Calculated properties

With PBE, we obtain for GeBiSb3Te7 (No. 156) a calculated Eg (direct) of 0.317 eV.

Calculations on an atomically thin sheet of PtS2 (under an in-plane biaxial strain of +4.8%) with HSE06@PBE yield a calculated band-gap energy of 2.08 eV.